- Pt2PdB(100) slab [Cmcm], 5.1 Å thin film: LDA (remark: doubtful: it includes the strain energy of another functional's geometry) surface energy 2.3 J/m2
- Cs2LiSb(010) slab [Cmcm], 13.1 Å thin film: PBEsol surface energy 0.5 J/m2